First-principles data

At the DFT-r2SCAN level, a (3-2-12)-oriented surface of Ti₄Co₃ (R-3, #148) shows an E_vac − EF of 4.12 eV.

According to DFT-r2SCAN, Tm₅Ni₂Pd (I4/mcm, #140) has a bulk modulus B of 76 GPa.

According to DFT-HSE06, CaMg₂As₂ (P-3m1, #164) has a theoretical energy gap of 1.89 eV.

According to HSE06 with spin-orbit coupling, Ga3AsTeSe2 (Cm) has an offset of the smallest direct gap above the band gap from the HSE06 hybrid functional with spin-orbit interaction of 0.00 eV.

At the Boltzmann equation in the hybrid HSE06 level, NaPtGaO₄ (Imma, #74) shows a relative weight of the Wigner coherence term in κ_lat at 300 K (BTE with the HSE06 hybrid functional) of 1.41 %, a highest-to-lowest directional ratio of lattice thermal conductivity κl at 300 K obtained by solving the BTE with HSE06 of 1.61, a lattice thermal conductivity along the least conductive direction at 300 K (BTE, HSE06) of 17.26 W/(m·K), an average phonon linewidth as a percentage of frequency at 300 K from a BTE calculation at the HSE06 level of 1.19 % and a HSE06 lattice thermal conductivity κ_lat at 300 K, averaged over x, y and z of 21.4 W/(m·K).

According to DFT-r2SCAN, Zr4BN (I-4m2) has a bulk modulus B of 137 GPa.

According to r2SCANh, Mg₂GeSiN₄ (Pmn2₁, #31) has a volume of 11.0 Å³ per atom.

At the TASK level, BaCu₂GeS₄ (P3₁21, #152) shows a theoretical difference between the minimum direct gap and the fundamental gap with the TASK functional of 0.12 eV.